{"compound": "PdSe2", "space_group": "Pa-3", "method": "DFT-LDA", "lattice parameter a [Å]": 6.100, "mass per unit volume [g cm⁻³]": 7.738, "average nearest-neighbour interatomic distance [Å]": 2.495, "minimum nearest-neighbour distance [Å]": 2.470, "lab value": "PdSe2 (distorted pyrite-type orthorhombic, Pbca): density 6.77 g/cm³"}
{"compound": "body-centered cubic Nb", "system": "substitutional Pb atom, substitution level 1/32", "method": "r2SCAN meta-GGA", "remark": "doubtful", "substitution energy E_sub [eV]": 0.06}
{"compound": "ordered GaSe0.75S0.25", "space_group": "P3m1, no. 156", "system": "neutral Ga vacancy (site 1 of 4), pure-element reservoirs, 32-atom supercell", "method": "SevenNet-0+D3(BJ) (machine-learned potential)", "ΔEf [eV]": 1.90}
{"compound": "SnO", "space_group": "Pmn2_1, no. 31", "system": "2D form, 1 ML", "method": "r2SCAN+rVV10", "ionization potential (IP) [eV]": 5.71, "lab value": "SnO (P4/nmm): ionisation energy 4.65 eV (film, p-type, measured in air, photoelectron spectroscopy in air)"}
{"compound": "AgCoO2", "space_group": "R-3m, no. 166", "system": "(11-20) surface plane, thickness t = 8.5 Å", "method": "GGA-PBEsol", "average nearest-neighbour interatomic distance [Å]": 1.909, "slab thickness d between the centres of the outermost atoms [Å]": 7.028, "minimum nearest-neighbour distance [Å]": 1.822}
{"compound": "W3Ag2", "space_group": "Fmmm, no. 69", "system": "(010) surface plane, thickness t = 8.9 Å", "method": "AM05", "workfunction [eV]": 4.39}
{"compound": "TiSi", "system": "slab model of the (010) surface, thickness of about 9 Å, with substitution of the outermost Si by C", "method": "r2SCAN meta-GGA", "electronic density of states near the Fermi level (within about 0.2 eV) [states/eV per atom]": 0.369}
{"compound": "ZrTe2", "space_group": "P-3m1, no. 164", "system": "neutral Li at an interstitial site, 27-atom simulation cell, Zr-rich chemical potentials", "method": "PBE+D3(BJ)", "ΔEf [eV]": -1.40}
{"compound": "ordered ZnS0.5Se0.5", "space_group": "R3m, no. 160", "system": "As substituting for S, substitution level 1/7", "method": "PET-OMat-S (machine-learned potential)", "substitution energy E_sub [eV]": 1.91}
{"compound": "GeSb2Se2Te2", "space_group": "R3m", "system": "neutral Te vacancy (3-fold site), 28-atom cell", "method": "r2SCAN+rVV10", "calculated gap between the highest occupied and lowest unoccupied levels [eV]": 0.000}
{"compound": "Al2GaAs3", "space_group": "P3m1, no. 156", "system": "(11-20) surface plane, thickness t = 8.0 Å", "method": "GGA-PBE", "calculated minimum direct band gap [eV]": 1.409}
{"compound": "1T-HfS2", "space_group": "P-3m1", "system": "sheet, 1 layer", "method": "HSE06@PBE", "calculated energy band gap [eV]": 2.14, "lab value": "bulk HfS2 (P-3m1): band gap 1.96 eV"}
{"compound": "In2GaAs2Sb", "space_group": "Imm2, no. 44", "method": "r2SCAN meta-GGA", "cell volume per atom [Å^3/atom]": 28.5}
{"compound": "YScTa2O8", "space_group": "P2, no. 3", "system": "Zr substituting for Sc, substitution level 1/4", "method": "r2SCAN meta-GGA", "net spin magnetic moment per cell [μB]": 1, "maximum local spin moment [μB]": 0.061}
{"compound": "AuSbV2O7", "space_group": "C2, no. 5", "system": "Ti substituting for vanadium, 16.7% Ti doping", "method": "GGA-PBE", "net spin magnetic moment per cell [μB]": 0.996, "maximum local spin moment [μB]": 0.392}
{"compound": "L10 TiGa", "system": "(110) surface plane, thickness t = 21.6 Å", "method": "revPBE", "electronic density of states near the Fermi level (within about 0.2 eV) [states/eV per atom]": 0.800}
{"compound": "AuBe5-type LuCu5", "system": "neutral Lu vacancy, 24-atom simulation cell, Cu-rich chemical potentials", "method": "WC", "remark": "doubtful: it includes the strain energy of another functional's geometry", "ΔEf [eV]": 2.44}
{"compound": "wurtzite MgO", "system": "Fe substituting for Mg, substitution level 1/18", "method": "HSE06 hybrid DFT", "calculated largest eigenvalue gap in the neighborhood of the Fermi level [eV]": 2.352, "calculated gap between the highest occupied and lowest unoccupied levels [eV]": 1.516, "net spin magnetic moment per cell [μB]": 4.004, "maximum local spin moment [μB]": 3.601, "lab value": "undoped MgO (magnesia, Fm-3m): band gap 7.8 eV"}
{"compound": "MnCo2Pd", "space_group": "P4mm, no. 99", "system": "(110) surface plane, thickness t = 5.8 Å", "method": "GGA-PBE", "electronic density of states near the Fermi level (within about 0.2 eV) [states/eV per atom]": 0.968, "spin polarization ratio near the Fermi energy [%]": -67.05, "maximum local spin moment [μB]": 3.918}
{"compound": "GaAl2PAs2", "space_group": "P3m1, no. 156", "system": "(11-20) surface plane, thickness t = 5.9 Å", "method": "GGA-PBEsol", "ionization potential (IP) [eV]": 5.37}
{"compound": "Al3As2Bi", "space_group": "I-4m2, no. 119", "method": "GGA-PBE", "remark": "doubtful: it includes the strain energy of another functional's geometry", "formation energy [eV per atom]": -0.25}
{"compound": "TiMoSeTe3", "space_group": "P3m1, no. 156", "system": "Sb substituting for Te (site 1 of 3), substitution level 1/12", "method": "rev-vdW-DF2", "electronic density of states near the Fermi level (within about 0.4 eV) [states/eV per atom]": 0.494}
{"compound": "simple cubic Se", "space_group": "Pm-3m", "method": "AM05", "K0 [GPa]": 79, "lab value": "Se (hexagonal, P3121): bulk modulus 9.1 GPa (298 K)"}
{"compound": "B2 CoTi", "system": "(110) surface plane, thickness t = 8.4 Å", "method": "GGA-PBE", "surface energy γ [J/m^2]": 1.84}
{"compound": "GeZrO4", "space_group": "Cmmm, no. 65", "method": "r2SCAN meta-GGA", "calculated minimum direct band gap [eV]": 1.945}
{"compound": "CaCN2", "space_group": "R-3m, no. 166", "system": "(11-20) surface plane, thickness t = 5.6 Å", "method": "GGA-PBE", "average nearest-neighbour interatomic distance [Å]": 1.515, "slab thickness d between the centres of the outermost atoms [Å]": 3.585, "minimum nearest-neighbour distance [Å]": 1.232}
{"compound": "ordered GaSe0.5S0.5", "space_group": "Pmn2_1, no. 31", "system": "(110) surface plane, thickness t = 10.4 Å", "method": "PBEsol+D3(BJ)", "remark": "doubtful: it includes the strain energy of another functional's geometry", "surface energy γ [J/m^2]": 0.74}
{"compound": "NaYBi", "space_group": "I4/mmm", "method": "MACE-MPA-0 (machine-learned potential)", "formation energy [eV per atom]": -0.56}
{"compound": "Mo3ReS8", "space_group": "Pmm2, no. 25", "system": "neutral S vacancy (site 2 of 4), supercell of 24 atoms", "method": "PBE+D3(BJ)", "remark": "doubtful: the average over energy may be far from the value at the Fermi level itself, and can even change the other way", "electronic density of states near the Fermi level (within about 0.4 eV) [states/eV per atom]": 0.155}
{"compound": "MgSiO3", "space_group": "C2/m", "system": "(100) surface, 20.7 Å film", "method": "GGA-PBEsol", "ionization potential (IP) [eV]": 6.55}
{"compound": "rocksalt SrTe", "system": "(110) surface plane, thickness t = 4.7 Å", "method": "GGA-PBEsol", "ionization potential (IP) [eV]": 4.64}
{"compound": "AuCuSnBi", "space_group": "P3m1, no. 156", "system": "In substituting for Sn, substitution level 1/9", "method": "GGA-PBE", "lattice parameter a [Å]": 4.443, "lattice parameter c [Å]": 5.363, "mean dopant-site bond length (CN = 6) [Å]": 2.885, "relative change in volume per atom [%]": -0.103}